DFT results

Calculations on trigonal Hf2Ta3MoC6 in P-3m1 with PBEsol yield an elastic stiffness constant C33 of 549.5 GPa, an elastic stiffness constant C44 of 257.2 GPa, an isotropic Poisson ratio (VRH) of 0.220, a longitudinal sound velocity v_l (polycrystalline) of 6.745 km s⁻¹, a polycrystalline transverse sound velocity of 4.043 km s⁻¹ and a Debye characteristic temperature from elastic data of 595.5 K.
Calculations on tetragonal Zr4Mo in I4/m with PBEsol yield an elastic stiffness constant C33 of 196.4 GPa, an elastic stiffness constant C44 of 33.61 GPa, an intraband plasma frequency ω_p (isotropic average) of 4.579 eV, an unscreened plasma energy in the basal plane of 4.416 eV, an ω_p ∥ c of 4.888 eV and a bulk resistivity × MFP, directional mean of 8.934 10⁻¹⁶ Ω m².
Calculations on ScTi2N3 in P-3m1 with HSE06 yield an elastic stiffness constant C33 of 536.7 GPa, an elastic stiffness constant C44 of 201.2 GPa, an isotropic Poisson ratio (VRH) of 0.219, a longitudinal sound velocity v_l (polycrystalline) of 10.18 km s⁻¹, a polycrystalline transverse sound velocity of 6.104 km s⁻¹ and a Debye characteristic temperature from elastic data of 937.1 K.
With r²SCAN, we obtain for tetragonal Y2NBi in P4/nmm an elastic stiffness constant C33 of 132.5 GPa, an elastic stiffness constant C44 of 23.06 GPa and an isotropic Poisson ratio (VRH) of 0.341.
With HSE06, we obtain for trigonal TiWAlC in P-3m1 an elastic stiffness constant C33 of 342.3 GPa, an elastic stiffness constant C44 of 158.8 GPa, an isotropic Poisson ratio (VRH) of 0.199, a longitudinal sound velocity v_l (polycrystalline) of 6.560 km s⁻¹, a polycrystalline transverse sound velocity of 4.021 km s⁻¹ and a Debye characteristic temperature from elastic data of 557.6 K.
With PBEsol, we obtain for rhombohedral Ca2Pd3Sn2 in R3m an elastic stiffness constant C33 of 102.5 GPa, an elastic stiffness constant C44 of 34.17 GPa, an isotropic Poisson ratio (VRH) of 0.332, a longitudinal sound velocity v_l (polycrystalline) of 4.019 km s⁻¹, a polycrystalline transverse sound velocity of 2.016 km s⁻¹ and a Debye characteristic temperature from elastic data of 244.9 K.
Calculations on tetragonal Ba4Zn in I4/mmm with r²SCAN yield an elastic stiffness constant C33 of 18.53 GPa, an elastic stiffness constant C44 of 6.15 GPa, an isotropic Poisson ratio (VRH) of 0.247, a longitudinal sound velocity v_l (polycrystalline) of 2.275 km s⁻¹, a polycrystalline transverse sound velocity of 1.319 km s⁻¹ and a Debye characteristic temperature from elastic data of 116.3 K.
Calculations on tetragonal ZrTiSb in P4/nmm with PBEsol yield an elastic stiffness constant C33 of 224.0 GPa, an elastic stiffness constant C44 of 33.90 GPa, an intraband plasma frequency ω_p (isotropic average) of 3.329 eV, an unscreened plasma energy in the basal plane of 3.756 eV, an ω_p ∥ c of 2.245 eV and a bulk resistivity × MFP, directional mean of 17.73 10⁻¹⁶ Ω m².
Calculations on hexagonal Sr2Zn2GeSn in P-6m2 with r²SCAN yield an elastic stiffness constant C33 of 58.26 GPa, an elastic stiffness constant C44 of 31.54 GPa, an isotropic Poisson ratio (VRH) of 0.204, a longitudinal sound velocity v_l (polycrystalline) of 4.210 km s⁻¹, a polycrystalline transverse sound velocity of 2.568 km s⁻¹ and a Debye characteristic temperature from elastic data of 283.5 K.
Calculations on trigonal GaAlBAs3 in P3m1 with SOGGA11 yield an elastic stiffness constant C33 of 197.3 GPa, an elastic stiffness constant C44 of 34.16 GPa, an isotropic Poisson ratio (VRH) of 0.285, an empirical-model Hv of 6.580 GPa, a longitudinal sound velocity v_l (polycrystalline) of 5.569 km s⁻¹ and a polycrystalline transverse sound velocity of 3.054 km s⁻¹.
Calculations on tetragonal SrY3Zn2 in P4/mmm with PBEsol yield an elastic stiffness constant C33 of 58.73 GPa, an elastic stiffness constant C44 of 24.99 GPa, an intraband plasma frequency ω_p (isotropic average) of 2.816 eV, an unscreened plasma energy in the basal plane of 3.275 eV, an ω_p ∥ c of 1.526 eV and a bulk resistivity × MFP, directional mean of 15.63 10⁻¹⁶ Ω m².
With PBEsol, we obtain for TiPt2Ga in P63/mmc an elastic stiffness constant C33 of 336.3 GPa, an elastic stiffness constant C44 of 34.27 GPa, an isotropic Poisson ratio (VRH) of 0.368, a longitudinal sound velocity v_l (polycrystalline) of 4.583 km s⁻¹, a polycrystalline transverse sound velocity of 2.096 km s⁻¹ and a Debye characteristic temperature from elastic data of 280.5 K.
With PBEsol, we obtain for KVCl6 in R-3 an elastic stiffness constant C33 of 28.36 GPa, an elastic stiffness constant C44 of 7.72 GPa, an isotropic Poisson ratio (VRH) of 0.320, a longitudinal sound velocity v_l (polycrystalline) of 2.674 km s⁻¹, a polycrystalline transverse sound velocity of 1.375 km s⁻¹ and a Debye characteristic temperature from elastic data of 157.8 K.
With HSE06, we obtain for Zr3RuZn2 in P4/mmm an elastic stiffness constant C33 of 174.1 GPa, an elastic stiffness constant C44 of 70.64 GPa, an isotropic Poisson ratio (VRH) of 0.288, a longitudinal sound velocity v_l (polycrystalline) of 5.377 km s⁻¹, a polycrystalline transverse sound velocity of 2.936 km s⁻¹ and a Debye characteristic temperature from elastic data of 372.0 K.
Calculations on tetragonal ordered Sr0.5Ca0.5O in I4_1/amd with optB88-vdW yield an elastic stiffness constant C33 of 210.8 GPa, an elastic stiffness constant C44 of 65.64 GPa, an isotropic Poisson ratio (VRH) of 0.224, a longitudinal sound velocity v_l (polycrystalline) of 6.796 km s⁻¹, a polycrystalline transverse sound velocity of 4.055 km s⁻¹ and a Debye characteristic temperature from elastic data of 533.9 K.
With HSE06, we obtain for rhombohedral Hf2W3Pt in R-3m an elastic stiffness constant C33 of 420.6 GPa, an elastic stiffness constant C44 of 74.24 GPa, an isotropic Poisson ratio (VRH) of 0.325, a longitudinal sound velocity v_l (polycrystalline) of 4.578 km s⁻¹, a polycrystalline transverse sound velocity of 2.329 km s⁻¹ and a Debye characteristic temperature from elastic data of 297.6 K.